First-principles data

[PET-OMAD-S+D3(BJ) (machine-learned potential)] Cu2WS4 (P-42m), sheet, 2 layers: cleavage energy Ecl = 0.59 J/m^2